Simulation summary

Ga2CuSrSi [Imm2, no. 44]
functional: DFT (r2SCAN)
11 component of the elastic stiffness tensor in Voigt notation: 132 GPa
12 component of the elastic stiffness tensor in Voigt notation: 38.1 GPa
13 component of the elastic stiffness tensor in Voigt notation: 47.7 GPa
22 component of the elastic stiffness tensor in Voigt notation: 134 GPa
23 component of the elastic stiffness tensor in Voigt notation: 37.9 GPa
33 component of the elastic stiffness tensor in Voigt notation: 144 GPa

Zn5CuRh6 [Immm, no. 71]
functional: DFT (r2SCAN)
11 component of the elastic stiffness tensor in Voigt notation: 326 GPa
12 component of the elastic stiffness tensor in Voigt notation: 169 GPa
13 component of the elastic stiffness tensor in Voigt notation: 98.6 GPa
22 component of the elastic stiffness tensor in Voigt notation: 255 GPa
23 component of the elastic stiffness tensor in Voigt notation: 169 GPa
33 component of the elastic stiffness tensor in Voigt notation: 326 GPa

Ba2Ca3Bi4 [P21/c]
functional: r2SCAN+rVV10
11 component of the elastic stiffness tensor in Voigt notation: 58.4 GPa
12 component of the elastic stiffness tensor in Voigt notation: 22.4 GPa
13 component of the elastic stiffness tensor in Voigt notation: 22.8 GPa
22 component of the elastic stiffness tensor in Voigt notation: 55.1 GPa
23 component of the elastic stiffness tensor in Voigt notation: 16.5 GPa
33 component of the elastic stiffness tensor in Voigt notation: 62.1 GPa

β-FeP4 [C2/c]
functional: DFT (r2SCAN)
44 component of the elastic stiffness tensor in Voigt notation: 93.6 GPa
55 component of the elastic stiffness tensor in Voigt notation: 111 GPa
66 component of the elastic stiffness tensor in Voigt notation: 175 GPa
15 component of the elastic stiffness tensor in Voigt notation: -9.3 GPa
25 component of the elastic stiffness tensor in Voigt notation: 19.3 GPa
35 component of the elastic stiffness tensor in Voigt notation: -11.4 GPa

Zn3Yb2Ge3 [C2/m, no. 12]
functional: DFT (r2SCAN)
44 component of the elastic stiffness tensor in Voigt notation: 62.2 GPa
55 component of the elastic stiffness tensor in Voigt notation: 48.9 GPa
66 component of the elastic stiffness tensor in Voigt notation: 45.0 GPa
15 component of the elastic stiffness tensor in Voigt notation: -3.8 GPa
25 component of the elastic stiffness tensor in Voigt notation: 7.7 GPa
35 component of the elastic stiffness tensor in Voigt notation: -8.7 GPa

AlCr3V [Cm, no. 8]
functional: DFT (r2SCAN)
11 component of the elastic stiffness tensor in Voigt notation: 249 GPa
12 component of the elastic stiffness tensor in Voigt notation: 47.5 GPa
13 component of the elastic stiffness tensor in Voigt notation: 54.3 GPa
22 component of the elastic stiffness tensor in Voigt notation: 244 GPa
23 component of the elastic stiffness tensor in Voigt notation: 52.2 GPa
33 component of the elastic stiffness tensor in Voigt notation: 229 GPa

NbBrCl3 [C2/m]
functional: r2SCAN+rVV10
44 component of the elastic stiffness tensor in Voigt notation: 8.5 GPa
55 component of the elastic stiffness tensor in Voigt notation: 3.4 GPa
66 component of the elastic stiffness tensor in Voigt notation: 6.7 GPa
15 component of the elastic stiffness tensor in Voigt notation: -3.3 GPa
25 component of the elastic stiffness tensor in Voigt notation: 0.8 GPa
35 component of the elastic stiffness tensor in Voigt notation: 1.0 GPa

Mg2Zr3Pd3 [P63/mcm]
functional: DFT (r2SCAN)
11 component of the elastic stiffness tensor in Voigt notation: 142 GPa
12 component of the elastic stiffness tensor in Voigt notation: 124 GPa
13 component of the elastic stiffness tensor in Voigt notation: 84.5 GPa
33 component of the elastic stiffness tensor in Voigt notation: 155 GPa
44 component of the elastic stiffness tensor in Voigt notation: 40.2 GPa

MnCr3Hf2 [C2/m, no. 12]
functional: DFT (r2SCAN)
46 component of the elastic stiffness tensor in Voigt notation: -0.2 GPa

Al3Ba3N5 [P-1, no. 2]
functional: DFT (r2SCAN)
44 component of the elastic stiffness tensor in Voigt notation: 70.1 GPa
55 component of the elastic stiffness tensor in Voigt notation: 50.2 GPa
66 component of the elastic stiffness tensor in Voigt notation: 30.5 GPa
14 component of the elastic stiffness tensor in Voigt notation: -12.1 GPa
15 component of the elastic stiffness tensor in Voigt notation: 7.9 GPa
16 component of the elastic stiffness tensor in Voigt notation: -3.2 GPa

ZnPt2V [P4/mmm, no. 123]
functional: DFT (r2SCAN)
11 component of the elastic stiffness tensor in Voigt notation: 382 GPa
12 component of the elastic stiffness tensor in Voigt notation: 81.3 GPa
13 component of the elastic stiffness tensor in Voigt notation: 155 GPa
33 component of the elastic stiffness tensor in Voigt notation: 300 GPa
44 component of the elastic stiffness tensor in Voigt notation: 112 GPa
66 component of the elastic stiffness tensor in Voigt notation: 74.9 GPa

Ba2FeV2O8(OH) [P21/m]
functional: r2SCAN+U
11 component of the elastic stiffness tensor in Voigt notation: 129 GPa
12 component of the elastic stiffness tensor in Voigt notation: 59.4 GPa
13 component of the elastic stiffness tensor in Voigt notation: 44.1 GPa
22 component of the elastic stiffness tensor in Voigt notation: 122 GPa
23 component of the elastic stiffness tensor in Voigt notation: 59.5 GPa
33 component of the elastic stiffness tensor in Voigt notation: 168 GPa

Fe2As3 [R-3c, no. 167]
functional: DFT (r2SCAN)
11 component of the elastic stiffness tensor in Voigt notation: 185 GPa
12 component of the elastic stiffness tensor in Voigt notation: 59.2 GPa
13 component of the elastic stiffness tensor in Voigt notation: 67.9 GPa
33 component of the elastic stiffness tensor in Voigt notation: 161 GPa
44 component of the elastic stiffness tensor in Voigt notation: 91.1 GPa
14 component of the elastic stiffness tensor in Voigt notation: -19.5 GPa

CrMnCuAu [I-4m2]
functional: DFT (r2SCAN)
11 component of the elastic stiffness tensor in Voigt notation: 168 GPa
12 component of the elastic stiffness tensor in Voigt notation: 103 GPa
13 component of the elastic stiffness tensor in Voigt notation: 97.4 GPa
33 component of the elastic stiffness tensor in Voigt notation: 164 GPa
44 component of the elastic stiffness tensor in Voigt notation: 81.3 GPa
66 component of the elastic stiffness tensor in Voigt notation: 93.1 GPa

Bi3La4N2 [C2/m, no. 12]
functional: r2SCAN+rVV10
44 component of the elastic stiffness tensor in Voigt notation: 30.1 GPa
55 component of the elastic stiffness tensor in Voigt notation: 20.1 GPa
66 component of the elastic stiffness tensor in Voigt notation: 35.9 GPa
15 component of the elastic stiffness tensor in Voigt notation: 15.0 GPa
25 component of the elastic stiffness tensor in Voigt notation: 16.0 GPa
35 component of the elastic stiffness tensor in Voigt notation: 17.6 GPa

CuPdRhZr [Pmmm, no. 47]
functional: DFT (r2SCAN)
11 component of the elastic stiffness tensor in Voigt notation: 279 GPa
12 component of the elastic stiffness tensor in Voigt notation: 164 GPa
13 component of the elastic stiffness tensor in Voigt notation: 139 GPa
22 component of the elastic stiffness tensor in Voigt notation: 268 GPa
23 component of the elastic stiffness tensor in Voigt notation: 132 GPa
33 component of the elastic stiffness tensor in Voigt notation: 263 GPa

AlIr3Y2 [R-3m, no. 166]
functional: DFT (r2SCAN)
11 component of the elastic stiffness tensor in Voigt notation: 303 GPa
12 component of the elastic stiffness tensor in Voigt notation: 99.2 GPa
13 component of the elastic stiffness tensor in Voigt notation: 117 GPa
33 component of the elastic stiffness tensor in Voigt notation: 276 GPa
44 component of the elastic stiffness tensor in Voigt notation: 43.9 GPa
14 component of the elastic stiffness tensor in Voigt notation: 8.7 GPa

Ag2BaGeSe2S2 [C2, no. 5]
functional: r2SCAN+rVV10
46 component of the elastic stiffness tensor in Voigt notation: -4.1 GPa

C12H13N3O [P-1, no. 2]
functional: r2SCAN+rVV10
24 component of the elastic stiffness tensor in Voigt notation: 0.4 GPa
25 component of the elastic stiffness tensor in Voigt notation: -2.1 GPa
26 component of the elastic stiffness tensor in Voigt notation: -0.9 GPa
34 component of the elastic stiffness tensor in Voigt notation: 3.7 GPa
35 component of the elastic stiffness tensor in Voigt notation: 6.4 GPa
36 component of the elastic stiffness tensor in Voigt notation: 0.4 GPa

AuPt2Ge4 [C2/m, no. 12]
functional: DFT (r2SCAN)
remark: elastically unstable
11 component of the elastic stiffness tensor in Voigt notation: 148 GPa
12 component of the elastic stiffness tensor in Voigt notation: 109 GPa
13 component of the elastic stiffness tensor in Voigt notation: 89.7 GPa
22 component of the elastic stiffness tensor in Voigt notation: 142 GPa
23 component of the elastic stiffness tensor in Voigt notation: 75.9 GPa
33 component of the elastic stiffness tensor in Voigt notation: 237 GPa

C2H8Cl2N4NiS2 [Cc, no. 9]
functional: r2SCAN+rVV10
44 component of the elastic stiffness tensor in Voigt notation: 7.2 GPa
55 component of the elastic stiffness tensor in Voigt notation: 8.1 GPa
66 component of the elastic stiffness tensor in Voigt notation: 7.1 GPa
15 component of the elastic stiffness tensor in Voigt notation: 1.6 GPa
25 component of the elastic stiffness tensor in Voigt notation: -0.2 GPa
35 component of the elastic stiffness tensor in Voigt notation: 2.8 GPa

Gd2BaSi3O10 [P2_1/m, no. 11]
functional: DFT (r2SCAN)
44 component of the elastic stiffness tensor in Voigt notation: 23.1 GPa
55 component of the elastic stiffness tensor in Voigt notation: 50.4 GPa
66 component of the elastic stiffness tensor in Voigt notation: 41.3 GPa
15 component of the elastic stiffness tensor in Voigt notation: -6.2 GPa
25 component of the elastic stiffness tensor in Voigt notation: 12.9 GPa
35 component of the elastic stiffness tensor in Voigt notation: -23.0 GPa

CaSO4 [Pmn2_1, no. 31]
functional: DFT (r2SCAN)
44 component of the elastic stiffness tensor in Voigt notation: 34.1 GPa
55 component of the elastic stiffness tensor in Voigt notation: 20.2 GPa
66 component of the elastic stiffness tensor in Voigt notation: 19.3 GPa

Ba2In3Ge2 [C2/m]
functional: DFT (r2SCAN)
11 component of the elastic stiffness tensor in Voigt notation: 63.4 GPa
12 component of the elastic stiffness tensor in Voigt notation: 25.3 GPa
13 component of the elastic stiffness tensor in Voigt notation: 17.5 GPa
22 component of the elastic stiffness tensor in Voigt notation: 60.7 GPa
23 component of the elastic stiffness tensor in Voigt notation: 21.5 GPa
33 component of the elastic stiffness tensor in Voigt notation: 67.2 GPa